Simulation summary

According to r2SCAN with HSE06 band edges, Pt2Si in contact with Ge (111) has an electron barrier height of 0.83 eV and a hole barrier height of -0.18 eV.
At the r2SCAN with HSE06 band edges level, NbPtSi on AlN(000-1) (remark: this method failed its lab check) shows an electron barrier height of 2.46 eV and a hole barrier height of 3.15 eV.